DFT results

According to transition-state theory on rev-vdW-DF2//r²SCAN+rVV10, the reaction O-H* + MoO2Cl2 → O-MoO2Cl* + HCl at a full inhibitor layer of (dimethylamino)trimethylsilane (bound by SiMe3(NMe2) + H* → SiC3H9* + C2H7N; 0.7 per nm²) on methylated amorphous SiO2 (a model of SiOCH), with 2.8 Si-CH3 and 1.4 OH per nm² (1.45 nm² cell, gas at 10 Pa) (remark: not checked against measurements; one patch of a glass that a learned potential made; the slab may have a lower form; with estimated vibrations) has a kB T² d ln k/dT for the reaction from the adsorbed state at 400 °C of 1.01 eV, a log k (base 10, k in s⁻¹) for the surface reaction from the adsorbed state at 400 °C of 4.9, a log kb (base 10, backward reaction, s⁻¹) at 400 °C of 8.7 and a log10 of the reaction probability at 400 °C of -9.4. At the transition-state theory on optB88-vdW//r²SCAN+rVV10 level, the reaction N-H* + Hf(NO3)4 → N-Hf(NO3)3* + HNO3 on NH₂/NH-terminated amorphous Si₃N₄ (4.3 NH₂/nm², 4.3 NH/nm²) (1.16 nm² surface unit cell, gas-phase pressure of 10 Pa) (remark: r2SCAN+rVV10 missed its lab check on sticking probabilities; crowded by its periodic images; its edge-sharing tetrahedra may be unusually reactive; one patch of a glass that a learned potential made; the slab has a lower form) shows a kB T² d ln k/dT for the reaction from the adsorbed state at 250 °C of 1.03 eV, a log k (base 10, k in s⁻¹) for the surface reaction from the adsorbed state at 250 °C of 2.3, a log kb (base 10, backward reaction, s⁻¹) at 250 °C of 11.4 and a log10 of the reaction probability at 250 °C of -0.5. At the transition-state theory on optB88-vdW//r²SCAN+rVV10 level, the reaction HfCp(NMe2)3 → C11H22HfN3* + H* (by C-H scission; HfCp(NMe2)3 = (cyclopentadienyl)tris(dimethylamido)hafnium) at a full inhibitor layer of methanesulfonic acid (bound by MeSO3H → CH3SO3* + ½ H2; 6.1 per nm²), less one molecule per cell, on clean (110) surface of tungsten (1.48 nm² surface unit cell, gas-phase pressure of 10 Pa) (remark: not checked against measurements; a lower path may exist; the inhibitors move aside, over an unknown barrier; with estimated vibrations) shows a kB T² d ln k/dT for the reaction from the adsorbed state at 250 °C of 2.41 eV, a log k (base 10, k in s⁻¹) for the surface reaction from the adsorbed state at 250 °C of -15.0, a log kb (base 10, backward reaction, s⁻¹) at 250 °C of 9.6 and a log10 of the reaction probability at 250 °C of -25.2. At the transition-state theory on HSE06-D3(BJ)//r²SCAN+rVV10 level, the reaction O-H* + HfCp(NMe2)3 → O-Hf(C5H5)(NMe2)2* + HNMe2 (HfCp(NMe2)3 = (cyclopentadienyl)tris(dimethylamido)hafnium) at a full inhibitor layer of acetic acid (bound by AcOH + OH* → C2H3O2* + H2O; 6.7 per nm²), less one molecule per cell, on a-HfO₂ with a surface OH coverage of 6.7 per nm² (1.19 nm² surface unit cell, gas-phase pressure of 10 Pa) (remark: not checked against measurements; a surface atom is drawn up, over an unknown barrier; from a constrained structure, not a true saddle; one patch of a glass that a learned potential made; the top may be a constrained point on the way into the layer; with estimated vibrations) shows a kB T² d ln k/dT for the reaction from the adsorbed state at 250 °C of 2.69 eV, a log k (base 10, k in s⁻¹) for the surface reaction from the adsorbed state at 250 °C of -17.8 and a log10 of the reaction probability at 250 °C of -30.1. According to transition-state theory on rev-vdW-DF2//r²SCAN+rVV10, the reaction HfCp(NMe2)3 → C11H22HfN3* + H* (by C-H scission; HfCp(NMe2)3 = (cyclopentadienyl)tris(dimethylamido)hafnium) at a full inhibitor layer of isopropanol (bound by iPrOH → C3H7O* + ½ H2; 3.8 per nm²), less one molecule per cell, on bare Ru(0001) (1.57 nm² cell, gas at 10 Pa) (remark: not checked against measurements; an unconfirmed saddle; the inhibitors move aside, over an unknown barrier; with estimated vibrations) has a kB T² d ln k/dT for the reaction from the adsorbed state at 250 °C of 0.58 eV, a log k (base 10, k in s⁻¹) for the surface reaction from the adsorbed state at 250 °C of 7.5, a log kb (base 10, backward reaction, s⁻¹) at 250 °C of 6.2 and a log10 of the reaction probability at 250 °C of -5.0.